RuTi (Pm-3m), vacancy-mediated Nb diffusion, on Ti's site, paired with a vacancy of Ti, rich limits set by the pure elements or spontaneous vacancies, ignoring other compounds; optB86b-vdW on r2SCAN geometries (remark: the same calculation in r2SCAN missed its lab check; diffusion in real samples may be far faster); Q with thermal equilibrium vacancies (Ru-rich limit) 4.71 eV; Q with thermal equilibrium vacancies (Ti-rich limit) 6.24 eV
hexagonal wurtzite Al0.67Sc0.33N with a cation-site Hf fraction of 4.17% and an anion-site C fraction of 4.17%, stress-free, one quasi-random Al30Sc16Hf2C2N46 cell, lowest unconstrained path found for polarization reversal in 48 formula units; r2SCAN meta-GGA (remark: not checked against measurements); polarisation switching barrier 59.8 meV per formula unit
the reaction CH3CH2I* → CH3CHI* + H* on Ru(0001) precovered with 9.8 O per nm², 1.02 nm² cell; harmonic transition-state theory on rev-vdW-DF2 (remark: this method missed its lab check on clean surfaces' barriers; the layer rearranges into a higher form than its reference, and a lower one may exist; any barrier to entering the layer is left out); log10(sr) at 300 °C, with sr the reactive sticking coefficient without blocking by the layer -4.8
wurtzite AlN, (H_i–Hf_Al) defect complex, charge -1, spin 1/2, about C1 symmetry, nucleus: Al with 4 N at 1.88 to 1.90 Å, 3.2 Å from the atom with the most spin; PBEsol on HSE06 geometries (remark: the isotropic part lacks core polarization); a_iso(²⁷Al) 34.8 MHz; b(²⁷Al) = (A∥ − A_iso)/2 0.94 MHz
Cu replacing Al at the coincidence interface between RuAl(110) and Ti(0001), one solute atom per 1.26 nm², matched at 10:18 surface cells, rotated by 5.3°, Ti strained by -2.2% and -4.2%; r2SCAN meta-GGA (remark: not checked against measurements; an idealized interface, with no sites tried inside the Ti; a lower structure may exist; a lower, rearranged form isn't counted); energy of the solute at its most stable segregation site minus that on a substitutional site in bulk RuAl -0.60 eV
4H-SiC (P63mc), Au_i defect, 4H polytype, charge 0, spin 1/2, about C1 symmetry, nucleus: C with 3 Si at 1.81 to 1.90 Å and 1 Au at 2.01 Å, 2.43 Å from the atom with the most spin; HSE06 hybrid DFT (remark: this charge is never the stable one); ¹³C hyperfine tensor eigenvalue with the smallest absolute value 16.1 MHz; middle principal component of the carbon-13 HFC tensor (ordered by magnitude) 16.7 MHz; largest-magnitude principal value of the ¹³C hyperfine tensor 38.5 MHz; core-polarization contribution to the ¹³C isotropic hyperfine coupling constant -7.69 MHz
pristine m-ZrO2(-111), ordered monolayer of the phosphonic acid C11H26NO3P (R-PO(OH)2 → RPO3H* + H*, R = 11-aminoundecyl, H* on a surface anion), 4.51 molecules per nm², 2 per cell; r2SCAN+rVV10 on rev-vdW-DF2 geometries (remark: not checked against measurements; a proton has passed between the heads, so the equation gives their average form); reaction energy per molecule relative to the uncoated surface and gas-phase molecules (negative = favorable) -3.72 eV
single Mo adatom on Al(111) with Sn in a quarter of its top layer; transition-state theory on r2SCAN+rVV10 (remark: not checked against measurements; a lower route may have been missed; the adatom is metastable, as it's lower once it enters or rearranges the surface; the adatom is partly embedded, or the surface buckles under it; the added element's arrangement is assumed; the prefactor is assumed, and may be tenfold off); adatom-surface atom exchange rate per path at 25 °C 26000 s⁻¹; adatom-surface atom exchange rate per path at 100 °C 1.6e+06 s⁻¹; adatom-surface atom exchange rate per path at 250 °C 1.8e+08 s⁻¹; adatom-surface atom exchange rate per path at 400 °C 2.7e+09 s⁻¹